| Formula | Symmetry | Case | Method | Remark | Result |
|---|---|---|---|---|---|
| HgIn4Se3 | Pmn2_1, no. 31 | - | r²SCAN+rVV10 | - | calculated band gap 0.0 eV |
| Al2PI2Cl | I-42d | - | DFT (r2SCAN) | - | cell volume per atom 31 Å³/atom |
| La3B3N | R3m, no. 160 | - | DFT (r2SCAN) | - | ρ_calc 5.58 g/cc; cohesion energy 5.75 eV atom⁻¹ |
| Ca10CoCr9O38(O2) | P1, no. 1 | - | r²SCAN+U | - | cell volume per atom 14 Å³/atom |
| CuMg32V7O40 | P4/m | - | r²SCAN+U | the magnetic order is undecided | maximum local magnetic moment 2.21 μ_B; μ_0M_s 0.03 T; energy change from FM to the most stable non-FM ordering -35 meV per magnetic atom |
| Pb2Sc4N3 | P-3m1, no. 164 | - | DFT (r2SCAN) | - | cell volume per atom 17 Å³/atom |
| PdPtTi4Sn14O40 | P-1 | - | r²SCANh | - | calculated electronic band gap Eg with SOC included 2.04 eV; ρ_calc 6.73 g/cc; ΔE vs. competing phases 25 meV/atom |
| Y2C3Te | C2/m | - | r²SCAN+rVV10 | - | net magnetization 0.0 μB/atom |
| HgCdZn2Te4 | I-4 | - | r²SCAN+rVV10 | - | ρ_calc 6.36 g/cc; ΔE vs. competing phases 4 meV/atom; cohesion energy 2.36 eV atom⁻¹ |
| Ag6(TeO6)(O2) | R-3, no. 148 | (3-1-21) slab | DFT (r2SCAN) | - | surface energy γ 0.6 J/m2 |
| Ti4W8Au3 | I4mm, no. 107 | - | DFT (r2SCAN) | - | net magnetization 0.0 μB/atom |
| ScW2Mo | P3m1 | - | DFT (r2SCAN) | - | cell volume per atom 18 Å³/atom |
| KBiO3 | Fd-3m | - | DFT (r2SCAN) | - | net magnetization 0.0 μB/atom |
| Li7CuCo8C32O32 | P-43m | (111) surface, no spin | DFT (r2SCAN) | - | surface energy γ 0.2 J/m2 |
| Hf5Sn2N4 | P63/mmc | - | DFT (r2SCAN) | - | ρ_calc 12.16 g/cc; cohesion energy 6.62 eV atom⁻¹; density of states at the Fermi level 0.343 per eV per atom |
| NaCaPd8Al2 | P4/nmm, no. 129 | - | DFT (r2SCAN) | - | ρ_calc 8.51 g/cc; ΔE vs. competing phases 92 meV/atom; cohesion energy 4.17 eV atom⁻¹; density of states at the Fermi level 0.34 per eV per atom |
| KLa6O9 | R-3m, no. 166 | - | DFT (r2SCAN) | - | calculated band gap 0.0 eV |
| ScThN2 | R-3m | - | DFT (r2SCAN) | - | cell volume per atom 14 Å³/atom |
| Zn16PbSn15As8P24 | P1 | - | r²SCANh | - | ρ_calc 4.89 g/cc |
| Th4TiN5(001) surface | Immm, no. 71 | - | DFT (r2SCAN) | - | work function Φ 2.6 eV |
| GeMo2O8 | Pnnm, no. 58 | - | hybrid DFT (HSE06) | - | calculated minimum direct band gap 5.38 eV; ρ_calc 3.69 g/cc; ΔE vs. competing phases 31 meV/atom |
| Ti2Mn2Pd3Bi | P4/nmm, no. 129 | - | DFT (r2SCAN) | - | maximum local magnetic moment 4.15 μ_B; μ_0M_s 0.15 T; absolute spin polarisation at the Fermi level 12 %; energy change from FM to the most stable non-FM ordering -120 meV per magnetic atom |
| K2WO4 | C2/m | (20-1) surface | DFT (r2SCAN) | - | ionization potential (IP) 5.1 eV |
| Pd2AuHg(111) surface | P4/mmm, no. 123 | - | DFT (r2SCAN) | - | surface energy γ 1.1 J/m2 |
| Ni7O8 | Cmmm, no. 65 | - | hybrid DFT (HSE06) | - | calculated minimum direct band gap 2.47 eV; ρ_calc 6.32 g/cc; ΔE vs. competing phases 33 meV/atom |
| CeTe3O8 | Ia-3, no. 206 | - | DFT (r2SCAN) | - | net magnetization 0.0 μB/atom |
| Sc5SeS4 | R-3m, no. 166 | - | r²SCAN+rVV10 | - | net magnetization 0.0 μB/atom |
| Zr2TiO6 | P4_2/mnm, no. 136 | - | an optimally tuned hybrid with spin-orbit coupling | - | calculated band gap 4.6 eV |
| Hg3Zn2Be5Te10 | C222 | - | DFT (r2SCAN) | - | formation energy from the elements -0.4 eV atom⁻¹ |
| In3AsS3 | R-3m | - | r²SCAN+rVV10 | - | ρ_calc 5.09 g/cc; ΔE vs. competing phases 37 meV/atom; cohesion energy 3.51 eV atom⁻¹ |
| AlV3O9 | C2/c, no. 15 | - | DFT (r2SCAN) | - | net magnetization 0.0 μB/atom |
| GeSb2Te5 | C2/m | - | r²SCAN+rVV10 | - | ρ_calc 5.34 g/cc; ΔE vs. competing phases 111 meV/atom; cohesion energy 2.77 eV atom⁻¹; density of states at the Fermi level 0.50 per eV per atom |